DFT results

[RPBE//rev-vdW-DF2] decomposition of (CH3)2NNH2* to CH3N(CH2)NH2* + H* on the (0001) surface of ruthenium precovered with ethylbenzene at 1.3 molecules per square nanometer, 1.59 nm² cell, PhEt: ethylbenzene: activation barrier from the adsorbed reactant = 1.23 eV
[RPBE//rev-vdW-DF2] elementary step Si2Cl6* → SiCl2SiCl3* + Cl* on the Cl-precovered (7.8 per nm²) Si-terminated NiSi2(111) surface, lateral cell area: 1.15 nm² (remark: the surface itself rearranges; the layer rearranges into a higher form than its reference, and a lower one may exist; the saddle is mainly another motion than the bond's breaking; the reactant is unbound in this method, so this means little): activation barrier from the adsorbed reactant = 4.44 eV
[r2SCAN+rVV10//rev-vdW-DF2] the reaction Si(CH3)3(N(C(CH3)(NCH(CH3)2))(CH(CH3)2))* → Si(CH3)2(N(C(CH3)(NCH(CH3)2))(CH(CH3)2))* + CH3* on Co(0001) (remark: the same calculation in rev-vdW-DF2 missed its lab check; its magnetic state may differ from rev-vdW-DF2's): activation barrier from the adsorbed reactant = 1.17 eV, energy of the transition state relative to the gas-phase reactant = 0.00 eV
[rev-vdW-DF2] dissociation of adsorbed W(CH3)6 into adsorbed W(CH3)5 and CH3 on the Si-terminated (112) surface of tetragonal WSi2 carrying 14.5 Si adatoms per nm², lateral cell area: 1.24 nm² (remark: this method missed its lab check on clean surfaces' barriers; an adsorbed state may be short-lived; the search may have missed a lower arrangement of the layer): activation barrier from the adsorbed reactant = 0.71 eV
[RPBE//rev-vdW-DF2] loss of one F atom from adsorbed IrF6 to the Ir(111) surface, leaving IrF5* and F*, at a CO precoverage of 5.8 per nm², lateral cell area: 1.03 nm²: activation barrier from the adsorbed reactant = 0.13 eV, energy of the transition state relative to the gas-phase reactant = -0.11 eV
[RPBE//rev-vdW-DF2] splitting of surface-bound C2H4 into 2 surface-bound CH2 fragments on aluminum-terminated NiAl(100): activation barrier from the adsorbed reactant = 1.70 eV, energy of the transition state relative to the gas-phase reactant = 0.45 eV
[r2SCAN+rVV10//rev-vdW-DF2] AlH(CH3)2* → Al(CH3)2* + H* on Al-terminated θ-CuAl2(001) with 9.6 Cl/nm² preadsorbed, lateral cell area: 1.46 nm² (remark: the same calculation in rev-vdW-DF2 missed its lab check on clean surfaces' barriers; the surface itself rearranges; the layer rearranges into a higher form than its reference, and a lower one may exist; the layer has a lower arrangement that the search missed; may include a further rebuilding of the surface): activation barrier from the adsorbed reactant = 0.26 eV
[r2SCAN+rVV10//rev-vdW-DF2] reaction Pt(MeCp)(CH3)3* → Pt(cyclo[C(CH2)CHCHCHCH])(CH3)3* + H* on Pt(111) (remark: the same calculation in rev-vdW-DF2 missed its lab check): activation barrier from the adsorbed reactant = 0.84 eV, energy of the transition state relative to the gas-phase reactant = -1.03 eV